Computed values

MgCa3F8 (Pm-3m); vdW-DF-cx (remark: doubtful: the cell and its end members may not have kept one structure); enthalpy of mixing ΔH_mix from the Fm-3m end members CaF2 and MgF2 24.70 meV atom⁻¹
Mg3CaF8 (Pm-3m); DFT (PBE) (remark: doubtful: it includes the strain energy of another functional's geometry); enthalpy of mixing ΔH_mix from the Fm-3m end members CaF2 and MgF2 35.73 meV atom⁻¹
MgCaF4 (P4/mmm); DFT (PBE) (remark: doubtful: the cell and its end members may not have kept one structure); enthalpy of mixing ΔH_mix from the Fm-3m end members CaF2 and MgF2 41.38 meV atom⁻¹